Relaxed structures from a DFT study of the O vacancy at the threading edge (a-type) dislocation in ZnO (P63mc)

They can include metastable forms and reference structures, such as a clean host or a free molecule. Learned potentials proposed many of the starting structures, and made any amorphous part.

The defect in the dipole's cell (O339Zn340, charge -2), relaxed in r2SCAN:
679
Lattice="27.3351 0 0 1.646 28.0585 -0.0001 0 0 10.4225" pbc="T T T"
Zn 12.441 14.905 -0.001
Zn 23.006 16.943 0.003
Zn 26.053 16.937 0.003
Zn 7.736 17.718 0.001
Zn 14.009 17.706 0.002
Zn 10.876 17.763 0.002
Zn 18.803 20.359 -0.001
Zn 6.06 20.483 -0.001
Zn 15.674 20.481 0
Zn 9.265 20.552 0
Zn 12.483 20.552 0.001
Zn 24.527 19.346 0.463
O 6.565 8.893 1.946
O 12.337 9.216 1.937
O 9.402 9.275 1.926
O 7.785 12.01 1.943
O 13.959 11.965 1.948
O 10.888 12.122 1.95
O 24.534 14.123 1.944
O 23.023 17.021 1.948
O 26.036 17.016 1.948
O 1.631 17.358 1.945
O 20.092 17.358 1.947
O 19.496 0.231 1.98
O 22.865 0.154 1.98
O 26.239 0.182 1.979
O 2.348 0.334 1.975
O 16.063 0.431 1.977
O 5.802 0.519 1.976
O 12.632 0.627 1.981
O 9.233 0.659 1.981
O 0.598 2.938 1.973
O 21.193 2.91 1.974
O 24.553 2.883 1.974
O 17.812 3.022 1.973
O 4.03 3.086 1.972
O 14.379 3.233 1.977
O 7.487 3.297 1.977
O 10.932 3.455 1.991
O 22.894 5.634 1.969
O 26.22 5.64 1.969
O 2.236 5.724 1.967
O 19.566 5.705 1.968
O 5.637 5.899 1.964
O 16.204 5.854 1.967
O 12.762 6.137 1.978
O 9.107 6.216 1.98
O 24.548 8.44 1.964
O 21.369 8.488 1.963
O 27.73 8.495 1.962
O 18.235 8.632 1.959
O 3.532 8.653 1.958
O 15.19 8.846 1.951
O 22.989 11.302 1.959
O 26.091 11.304 1.958
O 19.92 11.448 1.958
O 1.825 11.457 1.957
O 4.832 11.711 1.953
O 16.91 11.682 1.955
O 21.491 14.253 1.951
O 27.579 14.253 1.95
O 3.23 14.537 1.954
O 18.504 14.522 1.956
O 6.225 14.786 1.955
O 15.512 14.757 1.957
O 9.313 14.927 1.959
O 12.447 14.916 1.96
O 4.645 17.582 1.96
O 17.084 17.568 1.961
O 7.733 17.721 1.964
O 14.013 17.711 1.965
O 10.877 17.764 1.966
O 21.903 20.17 1.965
O 27.144 20.164 1.964
O 2.888 20.342 1.963
O 18.828 20.348 1.965
O 6.053 20.473 1.966
O 9.263 20.543 1.968
O 12.484 20.543 1.969
O 15.681 20.475 1.967
O 24.516 22.601 2.012
O 20.989 22.919 1.978
O 28.046 22.898 1.976
O 4.143 23.093 1.974
O 17.576 23.123 1.976
O 7.525 23.226 1.973
O 14.218 23.243 1.974
O 10.876 23.277 1.974
O 22.834 25.482 1.991
O 26.19 25.464 1.991
O 2.314 25.649 1.979
O 19.387 25.702 1.98
O 5.763 25.831 1.976
O 15.962 25.897 1.978
O 9.182 25.963 1.976
O 12.571 25.986 1.978
Zn 23.298 18.915 2.523
Zn 25.754 18.907 2.523
Zn 22.865 2.037 2.593
Zn 19.477 2.119 2.59
Zn 26.254 2.068 2.591
Zn 2.349 2.217 2.591
Zn 16.048 2.32 2.589
Zn 5.805 2.407 2.59
Zn 12.609 2.525 2.591
Zn 9.242 2.555 2.591
Zn 0.58 4.813 2.592
Zn 21.213 4.783 2.593
Zn 24.558 4.755 2.594
Zn 17.851 4.898 2.589
Zn 3.975 4.959 2.588
Zn 14.43 5.109 2.59
Zn 7.429 5.172 2.591
Zn 10.928 5.359 2.594
Zn 22.944 7.497 2.599
Zn 26.155 7.503 2.599
Zn 2.013 7.578 2.596
Zn 19.756 7.561 2.598
Zn 5.139 7.713 2.591
Zn 16.634 7.682 2.593
Zn 8.14 7.912 2.587
Zn 13.612 7.863 2.59
Zn 21.407 10.341 2.601
Zn 24.541 10.293 2.601
Zn 27.677 10.348 2.601
Zn 3.42 10.504 2.595
Zn 18.331 10.485 2.596
Zn 6.424 10.739 2.585
Zn 15.324 10.696 2.587
Zn 12.377 11.045 2.603
Zn 9.366 11.095 2.599
Zn 22.972 13.148 2.596
Zn 26.098 13.15 2.595
Zn 1.836 13.307 2.593
Zn 19.904 13.298 2.594
Zn 16.918 13.538 2.59
Zn 4.822 13.566 2.589
Zn 7.814 13.847 2.6
Zn 13.927 13.806 2.601
Zn 10.877 13.956 2.608
Zn 24.528 15.958 2.585
Zn 21.447 16.097 2.597
Zn 27.615 16.096 2.596
Zn 3.221 16.396 2.59
Zn 18.509 16.382 2.59
Zn 6.235 16.637 2.601
Zn 15.5 16.609 2.601
Zn 9.317 16.776 2.607
Zn 12.429 16.764 2.607
Zn 1.419 19.206 2.582
Zn 20.295 19.208 2.585
Zn 4.509 19.439 2.592
Zn 17.215 19.426 2.594
Zn 7.675 19.581 2.598
Zn 10.873 19.625 2.601
Zn 14.065 19.57 2.599
Zn 22.645 21.931 2.589
Zn 26.385 21.92 2.589
Zn 2.474 22.176 2.579
Zn 19.232 22.184 2.581
Zn 5.864 22.335 2.587
Zn 15.869 22.336 2.589
Zn 9.212 22.411 2.593
Zn 12.539 22.412 2.594
Zn 24.508 24.549 2.58
Zn 21.054 24.797 2.591
Zn 27.967 24.773 2.591
Zn 4.083 24.968 2.59
Zn 17.627 25.001 2.591
Zn 7.504 25.104 2.591
Zn 14.245 25.12 2.594
Zn 10.881 25.154 2.594
Zn 22.812 27.384 2.591
Zn 26.2 27.364 2.592
Zn 2.308 27.534 2.592
Zn 19.377 27.592 2.591
Zn 5.764 27.716 2.59
Zn 9.195 27.85 2.591
Zn 15.949 27.786 2.591
Zn 12.571 27.871 2.594
Zn 10.85 8.354 2.757
O 8.12 7.912 4.542
O 13.617 7.864 4.549
O 9.383 11.055 4.546
O 24.528 15.947 4.543
O 23.071 18.835 4.461
O 25.983 18.826 4.459
O 19.477 2.142 4.58
O 22.866 2.059 4.582
O 26.256 2.093 4.58
O 2.347 2.242 4.578
O 16.049 2.338 4.581
O 5.804 2.428 4.58
O 12.614 2.527 4.586
O 9.238 2.557 4.586
O 0.577 4.834 4.573
O 21.215 4.801 4.575
O 24.558 4.774 4.575
O 17.855 4.916 4.574
O 3.97 4.98 4.572
O 14.431 5.125 4.579
O 7.431 5.191 4.579
O 10.934 5.323 4.596
O 22.945 7.506 4.568
O 26.153 7.513 4.567
O 2.007 7.587 4.562
O 19.76 7.567 4.564
O 5.129 7.718 4.553
O 16.638 7.685 4.557
O 10.835 8.061 4.601
O 21.404 10.34 4.565
O 24.54 10.294 4.565
O 27.677 10.348 4.564
O 3.423 10.499 4.56
O 18.326 10.478 4.562
O 6.429 10.741 4.552
O 15.315 10.693 4.556
O 12.356 10.996 4.554
O 22.97 13.141 4.558
O 26.099 13.143 4.557
O 1.845 13.296 4.558
O 19.894 13.287 4.559
O 16.904 13.526 4.561
O 4.835 13.556 4.559
O 7.829 13.828 4.559
O 13.91 13.784 4.562
O 10.876 13.933 4.562
O 21.436 16.076 4.557
O 27.627 16.075 4.555
O 3.233 16.38 4.56
O 18.497 16.364 4.561
O 6.246 16.621 4.567
O 15.488 16.591 4.569
O 12.424 16.749 4.571
O 9.321 16.762 4.57
O 1.484 19.198 4.553
O 20.234 19.198 4.556
O 4.535 19.425 4.568
O 17.191 19.41 4.57
O 7.684 19.571 4.572
O 10.874 19.617 4.575
O 14.056 19.559 4.573
O 22.668 21.915 4.61
O 26.357 21.901 4.611
O 2.475 22.181 4.585
O 19.23 22.186 4.586
O 5.865 22.34 4.58
O 15.868 22.337 4.581
O 9.212 22.415 4.579
O 12.538 22.414 4.58
O 24.507 24.58 4.591
O 21.059 24.806 4.59
O 27.961 24.783 4.59
O 4.08 24.987 4.583
O 17.629 25.013 4.584
O 7.502 25.118 4.581
O 14.245 25.13 4.582
O 10.881 25.165 4.581
O 22.808 27.408 4.588
O 26.204 27.389 4.588
O 2.308 27.556 4.583
O 19.378 27.608 4.584
O 5.763 27.739 4.581
O 15.95 27.798 4.583
O 9.192 27.864 4.582
O 12.571 27.882 4.584
Zn 12.725 6.155 5.15
Zn 9.164 6.262 5.139
Zn 22.864 0.177 5.201
Zn 26.242 0.209 5.197
Zn 19.491 0.256 5.196
Zn 2.349 0.362 5.196
Zn 5.805 0.547 5.195
Zn 16.06 0.454 5.195
Zn 12.632 0.64 5.195
Zn 9.233 0.672 5.196
Zn 21.19 2.926 5.196
Zn 24.554 2.899 5.197
Zn 0.601 2.959 5.193
Zn 17.807 3.041 5.19
Zn 4.035 3.108 5.189
Zn 7.495 3.322 5.186
Zn 14.374 3.252 5.187
Zn 10.931 3.439 5.19
Zn 22.892 5.638 5.194
Zn 26.223 5.645 5.192
Zn 2.245 5.729 5.182
Zn 19.558 5.707 5.187
Zn 5.661 5.905 5.163
Zn 16.186 5.856 5.17
Zn 24.547 8.434 5.201
Zn 21.367 8.479 5.2
Zn 27.73 8.487 5.199
Zn 3.53 8.639 5.194
Zn 18.233 8.618 5.195
Zn 15.193 8.833 5.191
Zn 6.554 8.885 5.188
Zn 9.405 9.236 5.195
Zn 12.313 9.166 5.204
Zn 22.985 11.292 5.205
Zn 26.093 11.293 5.205
Zn 1.833 11.444 5.202
Zn 19.911 11.434 5.202
Zn 4.836 11.698 5.194
Zn 16.902 11.666 5.196
Zn 13.945 11.938 5.198
Zn 7.795 11.988 5.196
Zn 10.887 12.102 5.207
Zn 24.534 14.114 5.204
Zn 21.481 14.233 5.202
Zn 27.589 14.233 5.201
Zn 3.242 14.523 5.195
Zn 18.49 14.507 5.195
Zn 15.499 14.74 5.203
Zn 6.237 14.771 5.202
Zn 9.317 14.917 5.209
Zn 12.442 14.904 5.21
Zn 23.019 17.011 5.169
Zn 26.041 17.004 5.169
Zn 1.646 17.353 5.197
Zn 20.077 17.351 5.197
Zn 4.653 17.573 5.206
Zn 17.075 17.557 5.206
Zn 7.737 17.718 5.211
Zn 14.008 17.707 5.213
Zn 10.876 17.763 5.213
Zn 21.811 20.173 5.191
Zn 27.239 20.165 5.191
Zn 2.926 20.353 5.206
Zn 18.791 20.356 5.207
Zn 6.065 20.483 5.208
Zn 15.67 20.481 5.209
Zn 9.266 20.553 5.21
Zn 12.482 20.552 5.211
Zn 24.512 22.689 5.227
Zn 20.991 22.94 5.224
Zn 28.04 22.919 5.226
Zn 4.14 23.117 5.206
Zn 17.578 23.143 5.206
Zn 7.523 23.247 5.204
Zn 10.876 23.296 5.204
Zn 14.22 23.261 5.205
Zn 22.831 25.514 5.202
Zn 26.191 25.497 5.202
Zn 2.311 25.674 5.203
Zn 19.387 25.725 5.202
Zn 5.763 25.859 5.2
Zn 15.962 25.917 5.2
Zn 9.183 25.985 5.2
Zn 12.571 26.005 5.2
Zn 24.53 19.637 5.383
O 12.337 9.216 7.148
O 9.402 9.274 7.137
O 26.017 17.048 7.123
O 23.045 17.059 7.124
O 21.796 20.175 7.149
O 27.258 20.164 7.147
O 19.491 0.242 7.19
O 22.865 0.165 7.192
O 26.244 0.193 7.189
O 2.347 0.334 7.187
O 16.063 0.432 7.189
O 5.802 0.52 7.187
O 12.632 0.628 7.192
O 9.233 0.659 7.192
O 0.601 2.942 7.183
O 21.191 2.915 7.184
O 24.554 2.887 7.185
O 17.81 3.026 7.184
O 4.03 3.086 7.183
O 14.379 3.234 7.188
O 7.487 3.297 7.188
O 10.932 3.455 7.202
O 22.894 5.636 7.18
O 26.221 5.642 7.18
O 2.237 5.726 7.178
O 19.565 5.707 7.179
O 5.637 5.9 7.176
O 16.203 5.856 7.178
O 12.762 6.138 7.189
O 9.107 6.216 7.191
O 24.548 8.441 7.175
O 21.369 8.49 7.174
O 27.73 8.497 7.173
O 18.235 8.634 7.17
O 3.532 8.654 7.169
O 15.189 8.846 7.163
O 6.565 8.893 7.157
O 22.991 11.306 7.169
O 26.09 11.307 7.169
O 1.824 11.46 7.168
O 19.922 11.452 7.169
O 4.832 11.71 7.164
O 16.91 11.681 7.166
O 7.785 12.009 7.154
O 13.959 11.964 7.159
O 10.888 12.122 7.161
O 24.534 14.135 7.159
O 21.498 14.258 7.161
O 27.573 14.256 7.16
O 3.229 14.534 7.165
O 18.504 14.52 7.166
O 6.225 14.784 7.166
O 15.513 14.756 7.168
O 9.313 14.926 7.17
O 12.447 14.915 7.171
O 1.637 17.355 7.164
O 20.089 17.357 7.166
O 4.646 17.58 7.171
O 17.083 17.566 7.172
O 7.734 17.721 7.175
O 14.012 17.711 7.176
O 10.877 17.764 7.177
O 24.534 19.994 7.193
O 2.935 20.352 7.17
O 18.783 20.358 7.171
O 6.069 20.477 7.175
O 9.268 20.545 7.178
O 12.48 20.545 7.179
O 15.665 20.478 7.176
O 24.511 22.727 7.221
O 21.005 22.916 7.206
O 28.025 22.892 7.206
O 4.139 23.095 7.187
O 17.579 23.126 7.189
O 7.524 23.228 7.185
O 14.218 23.245 7.186
O 10.876 23.279 7.185
O 22.828 25.512 7.199
O 26.195 25.494 7.199
O 2.308 25.647 7.192
O 19.391 25.702 7.193
O 5.762 25.832 7.187
O 15.963 25.898 7.189
O 9.182 25.964 7.188
O 12.571 25.987 7.189
Zn 22.866 2.046 7.804
Zn 19.474 2.127 7.802
Zn 26.257 2.076 7.804
Zn 2.349 2.217 7.802
Zn 16.048 2.321 7.801
Zn 5.805 2.407 7.801
Zn 12.609 2.525 7.802
Zn 9.242 2.555 7.803
Zn 0.581 4.816 7.803
Zn 21.212 4.787 7.804
Zn 24.559 4.759 7.805
Zn 17.85 4.901 7.801
Zn 3.975 4.959 7.799
Zn 14.43 5.109 7.801
Zn 7.429 5.172 7.802
Zn 10.928 5.359 7.806
Zn 22.944 7.498 7.811
Zn 26.155 7.504 7.81
Zn 2.013 7.58 7.807
Zn 19.756 7.563 7.809
Zn 5.138 7.714 7.802
Zn 16.634 7.683 7.804
Zn 8.14 7.912 7.799
Zn 13.612 7.863 7.802
Zn 21.408 10.343 7.811
Zn 24.541 10.295 7.812
Zn 27.675 10.35 7.811
Zn 3.419 10.505 7.806
Zn 18.333 10.487 7.807
Zn 6.424 10.738 7.797
Zn 15.324 10.696 7.799
Zn 12.377 11.045 7.814
Zn 9.366 11.095 7.81
Zn 22.975 13.15 7.807
Zn 26.094 13.152 7.807
Zn 1.831 13.31 7.804
Zn 19.909 13.303 7.805
Zn 16.918 13.537 7.802
Zn 4.822 13.564 7.801
Zn 7.814 13.846 7.812
Zn 13.927 13.805 7.812
Zn 10.877 13.955 7.82
Zn 24.528 15.973 7.787
Zn 21.466 16.105 7.783
Zn 27.599 16.101 7.782
Zn 3.226 16.389 7.805
Zn 18.506 16.376 7.806
Zn 6.237 16.634 7.811
Zn 15.498 16.607 7.812
Zn 9.318 16.774 7.818
Zn 12.428 16.763 7.818
Zn 23.09 18.87 7.835
Zn 25.968 18.855 7.833
Zn 1.495 19.207 7.811
Zn 20.225 19.211 7.811
Zn 4.539 19.436 7.809
Zn 17.187 19.423 7.81
Zn 7.685 19.58 7.811
Zn 10.874 19.624 7.813
Zn 14.055 19.569 7.813
Zn 26.301 21.845 7.755
Zn 22.718 21.868 7.759
Zn 2.46 22.175 7.784
Zn 19.244 22.184 7.787
Zn 5.861 22.337 7.797
Zn 15.872 22.337 7.799
Zn 9.211 22.413 7.804
Zn 12.539 22.413 7.805
Zn 24.507 24.611 7.82
Zn 21.065 24.793 7.803
Zn 27.954 24.766 7.803
Zn 4.079 24.969 7.801
Zn 17.63 25.003 7.802
Zn 7.502 25.105 7.803
Zn 14.246 25.121 7.805
Zn 10.881 25.155 7.805
Zn 22.806 27.404 7.805
Zn 26.205 27.384 7.805
Zn 2.307 27.533 7.803
Zn 19.378 27.591 7.802
Zn 5.763 27.716 7.801
Zn 15.949 27.786 7.802
Zn 9.194 27.85 7.802
Zn 12.571 27.872 7.805
Zn 10.85 8.353 7.969
O 24.528 15.929 9.745
O 21.428 16.06 9.743
O 27.633 16.06 9.742
O 19.477 2.14 9.793
O 22.866 2.058 9.793
O 26.256 2.092 9.793
O 2.347 2.243 9.789
O 16.049 2.339 9.792
O 5.804 2.428 9.792
O 12.613 2.527 9.798
O 9.238 2.557 9.797
O 0.577 4.834 9.785
O 21.215 4.8 9.786
O 24.558 4.773 9.786
O 17.855 4.915 9.785
O 3.971 4.98 9.783
O 14.43 5.125 9.79
O 7.432 5.191 9.791
O 10.934 5.323 9.807
O 22.944 7.504 9.779
O 26.153 7.512 9.778
O 2.008 7.586 9.773
O 19.759 7.565 9.775
O 5.13 7.718 9.764
O 16.637 7.685 9.768
O 8.12 7.913 9.753
O 13.617 7.864 9.76
O 10.835 8.061 9.812
O 21.401 10.337 9.775
O 24.539 10.292 9.776
O 27.679 10.345 9.775
O 3.425 10.498 9.771
O 18.323 10.477 9.773
O 6.429 10.742 9.763
O 15.315 10.694 9.768
O 12.356 10.997 9.765
O 9.383 11.055 9.758
O 22.964 13.134 9.769
O 26.103 13.136 9.768
O 1.85 13.292 9.768
O 19.888 13.282 9.769
O 16.904 13.527 9.773
O 4.834 13.558 9.771
O 7.829 13.829 9.77
O 13.91 13.784 9.774
O 10.875 13.933 9.774
O 3.228 16.383 9.774
O 18.502 16.368 9.775
O 6.243 16.623 9.778
O 15.491 16.593 9.78
O 12.424 16.75 9.782
O 9.321 16.762 9.781
O 23.079 18.784 9.762
O 25.971 18.776 9.761
O 1.456 19.211 9.785
O 20.26 19.211 9.785
O 4.525 19.427 9.785
O 17.2 19.412 9.786
O 7.681 19.572 9.786
O 10.874 19.617 9.787
O 14.059 19.56 9.787
O 22.663 21.915 9.799
O 26.363 21.903 9.796
O 2.479 22.182 9.792
O 19.227 22.187 9.794
O 5.866 22.339 9.79
O 15.867 22.336 9.792
O 9.212 22.414 9.79
O 12.538 22.413 9.791
O 24.508 24.566 9.835
O 21.057 24.811 9.803
O 27.963 24.789 9.803
O 4.082 24.988 9.794
O 17.627 25.015 9.796
O 7.502 25.118 9.792
O 14.245 25.13 9.793
O 10.881 25.164 9.793
O 22.809 27.405 9.804
O 26.204 27.387 9.803
O 2.308 27.557 9.795
O 19.377 27.61 9.796
O 5.763 27.739 9.792
O 15.95 27.799 9.795
O 9.192 27.863 9.793
O 12.571 27.882 9.795
Zn 9.164 6.263 10.35
Zn 22.864 0.176 10.412
Zn 26.242 0.208 10.41
Zn 19.491 0.255 10.409
Zn 2.35 0.362 10.407
Zn 5.805 0.547 10.406
Zn 16.06 0.454 10.406
Zn 12.632 0.64 10.407
Zn 9.233 0.672 10.407
Zn 21.19 2.926 10.408
Zn 24.554 2.899 10.408
Zn 0.602 2.958 10.404
Zn 17.807 3.04 10.402
Zn 4.035 3.108 10.4
Zn 7.495 3.323 10.397
Zn 14.374 3.252 10.398
Zn 10.931 3.439 10.401
Zn 22.892 5.637 10.405
Zn 26.223 5.644 10.404
Zn 2.245 5.728 10.394
Zn 19.558 5.706 10.398
Zn 5.661 5.905 10.374
Zn 16.186 5.855 10.382
Zn 12.725 6.155 10.361
Zn 24.547 8.432 10.413
Zn 21.366 8.477 10.411
Zn 27.731 8.485 10.41
Zn 3.531 8.638 10.406
Zn 18.233 8.617 10.407
Zn 15.193 8.833 10.402
Zn 6.553 8.885 10.399
Zn 9.405 9.236 10.406
Zn 12.313 9.166 10.416
Zn 22.983 11.285 10.418
Zn 26.094 11.288 10.418
Zn 1.834 11.441 10.413
Zn 19.909 11.431 10.413
Zn 4.835 11.7 10.406
Zn 16.902 11.667 10.407
Zn 13.945 11.939 10.41
Zn 7.795 11.989 10.407
Zn 10.887 12.102 10.418
Zn 24.533 14.096 10.413
Zn 21.473 14.225 10.414
Zn 27.595 14.225 10.414
Zn 3.241 14.526 10.407
Zn 18.491 14.509 10.407
Zn 15.499 14.741 10.415
Zn 6.237 14.773 10.414
Zn 9.317 14.917 10.421
Zn 1.633 17.354 10.402
Zn 20.091 17.353 10.402
Zn 4.65 17.573 10.419
Zn 17.078 17.557 10.42
Zn 21.86 20.182 10.41
Zn 27.187 20.176 10.408
Zn 2.914 20.356 10.421
Zn 24.515 22.635 10.405
Zn 20.998 22.934 10.402
Zn 28.034 22.913 10.4
Zn 4.14 23.117 10.412
Zn 17.579 23.143 10.413
Zn 7.523 23.247 10.414
Zn 10.876 23.295 10.415
Zn 14.22 23.26 10.415
Zn 22.83 25.509 10.415
Zn 26.192 25.492 10.415
Zn 2.313 25.675 10.411
Zn 19.386 25.725 10.411
Zn 5.764 25.86 10.411
Zn 15.961 25.918 10.411
Zn 9.183 25.985 10.411
Zn 12.571 26.005 10.411
